Simulation summary

HfPdCu intermetallic (P4/mmm), (110) facet, 9.5 Å film by r²SCAN+SOC -> E_vac − E_F 4.34 eV